InVP₂I₂ (P-6m2) by DFT (LDA) → electronic DOS in a window of about ±0.2 eV centered on the Fermi energy 0.470 states/eV per atom
MgPb (#123), (001)-plane biaxial strain: +3.6% by PBE+D3(BJ) → electronic DOS in a window of about ±0.2 eV centered on the Fermi energy 0.439 states/eV per atom, average Fermi velocity 12.31 10⁵ m/s, average in-plane stress (σ$_{xx}$ + σ$_{yy}$)/2 (tensile > 0) 0.538 GPa
1T-platinum ditelluride by DFT (LDA) → electronic DOS in a window of about ±0.2 eV centered on the Fermi energy 0.440 states/eV per atom
indium(II) telluride (#225) by DFT (LDA) → electronic DOS in a window of about ±0.2 eV centered on the Fermi energy 0.496 states/eV per atom, average Fermi velocity 9.429 10⁵ m/s
WReO$_6$ (#123), (110)-plane biaxial strain: +1.5% by WC → electronic DOS in a window of about ±0.2 eV centered on the Fermi energy 0.167 states/eV per atom, strain energy 8.659 meV atom⁻¹, average in-plane stress (σ$_{xx}$ + σ$_{yy}$)/2 (tensile > 0) 6.600 GPa
CdMnO$_2$ (#166), (0001)-plane biaxial strain: +2.4% by DFT-PBE (remark: doubtful) → electronic DOS in a window of about ±0.2 eV centered on the Fermi energy 0.146 states/eV per atom, degree of spin polarisation around E$_F$ 84.89 %
Mo$_3$NbC$_3$Si (#71) by DFT (LDA) → electronic DOS in a window of about ±0.2 eV centered on the Fermi energy 0.680 states/eV per atom
AgCrSeTe (#160), (0001)-plane biaxial strain: +3% by DFT (r2SCAN) → electronic DOS in a window of about ±0.2 eV centered on the Fermi energy 0.470 states/eV per atom, average Fermi velocity 3.532 10⁵ m/s, degree of spin polarisation around E$_F$ 98.60 %, maximum local spin moment 3.447 μB
MnFeB$_8$ (#12) by DFT-PBE → electronic DOS in a window of about ±0.2 eV centered on the Fermi energy 0.128 states/eV per atom, degree of spin polarisation around E$_F$ -24.39 %, maximum local spin moment 0.525 μB
Hf$_2$Ti$_2$CN$_3$ (#166) by DFT-PBE → electronic DOS in a window of about ±0.2 eV centered on the Fermi energy 0.323 states/eV per atom
AgNi3Al4 (P4/mmm) by rVV10 → electronic DOS in a window of about ±0.2 eV centered on the Fermi energy 0.337 states/eV per atom
Ti2Ru4NiAl3 (P4mm) by LAK (remark: doubtful: the k-mesh, or the interpolation on it, may be too coarse) → electronic DOS in a window of about ±0.2 eV centered on the Fermi energy 0.418 states/eV per atom
ZrPtSi$_2$ (#31), (010)-plane biaxial strain: -2.4% by vdW-DF-cx → electronic DOS in a window of about ±0.2 eV centered on the Fermi energy 0.245 states/eV per atom
titanium monoarsenide (#225), (001)-plane biaxial strain: -3% by DFT (r2SCAN) → electronic DOS in a window of about ±0.2 eV centered on the Fermi energy 0.708 states/eV per atom, average Fermi velocity 4.798 10⁵ m/s, strain energy 36.18 meV atom⁻¹, average in-plane stress (σ$_{xx}$ + σ$_{yy}$)/2 (tensile > 0) -11.61 GPa
NbMoAl$_4$ (#22), at 15 GPa by DFT-PBE → electronic DOS in a window of about ±0.2 eV centered on the Fermi energy 0.757 states/eV per atom
AuAg2PdIn (R3m), -2.4% biaxial strain in the (0001) plane by DFT (LDA) → electronic DOS in a window of about ±0.2 eV centered on the Fermi energy 0.309 states/eV per atom
HfTiMo$_2$C$_4$ (#12), under uniaxial strain of -1% in the [010] direction by DFT (r2SCAN) → electronic DOS in a window of about ±0.2 eV centered on the Fermi energy 0.292 states/eV per atom, strain energy 1.679 meV atom⁻¹, uniaxial normal stress (compression negative) -5.219 GPa
BaAg2Ga (R-3m), +1% biaxial strain in the (0001) plane by PBE+D4 → electronic DOS in a window of about ±0.2 eV centered on the Fermi energy 0.580 states/eV per atom
TiVSi$_2$ (#25) by DFT (r2SCAN) → electronic DOS in a window of about ±0.2 eV centered on the Fermi energy 0.545 states/eV per atom, average Fermi velocity 4.874 10⁵ m/s
FePtNi$_2$ (#164) by AM05 → electronic DOS in a window of about ±0.2 eV centered on the Fermi energy 1.111 states/eV per atom, average Fermi velocity 3.017 10⁵ m/s, degree of spin polarisation around E$_F$ -64.89 %, maximum local spin moment 2.691 μB
HfWO$_4$ (#123), under uniaxial strain of +1.5% in the [001] direction by DFT-PBEsol → electronic DOS in a window of about ±0.2 eV centered on the Fermi energy 0.778 states/eV per atom, strain energy 3.504 meV atom⁻¹, uniaxial normal stress (compression negative) 7.173 GPa
Mg$_3$AsBi (#67) by DFT-PBE → electronic DOS in a window of about ±0.2 eV centered on the Fermi energy 0.268 states/eV per atom
PtSeTe (#156) by rev-vdW-DF2 → electronic DOS in a window of about ±0.2 eV centered on the Fermi energy 0.349 states/eV per atom
Ru2CoPd (P4/mmm) by PW91 → electronic DOS in a window of about ±0.2 eV centered on the Fermi energy 1.369 states/eV per atom, average Fermi velocity 3.277 10⁵ m/s, degree of spin polarisation around E$_F$ -6.35 %, maximum local spin moment 1.163 μB